First-principles data

| crystal | symmetry | theory | remark | formation energy [eV/atom] |
|---|---|---|---|---|
| Ti3W2 | R-3m | DFT (PBEsol) | - | -0.02 |
| NaCs4NBr2 | R-3m | DFT (PBEsol) | - | -0.59 |
| MgPtCu2 | P4/mmm | hybrid DFT (HSE06) | doubtful: it includes the strain energy of another functional's geometry | -0.45 |
| Cd3HgSTe3 | P3m1 | BEEF-vdW | - | -0.37 |
| CrNbC2 | Pmm2 | MS-PBEl | - | 0.13 |
| Ni4BiP3Te4 | P3m1 | rVV10 | - | -0.07 |
| Ti3MoRu2 | Cmmm | DFT (r2SCAN) | - | -0.58 |
| Pb2ZnSSe2 | Imm2 | PET-MAD-S 1.6 (machine-learned potential) | - | -0.60 |
| NaAlSe2 | R-3m | PET-OMat-S (machine-learned potential) | - | -0.99 |
| Ta3Co3Rh2 | Amm2 | r²SCAN+rVV10 | - | -0.22 |
| BaAs2Bi | C2/m | DFT (LDA) | - | -0.58 |
| WCo | Pmma | hybrid DFT (HSE06) | - | 0.51 |
| NbHf3C4 | Pmmm | MACE-MPA-0 (machine-learned potential) | - | -0.92 |
| GaNbO4 | F-43m | MS2 | doubtful: it includes the strain energy of another functional's geometry | -2.21 |
| Be2SnZn2S5 | Imm2 | optB88-vdW | - | -0.91 |
| MgNaAgSnS4 | I-4 | DFT (r2SCAN) | - | -0.92 |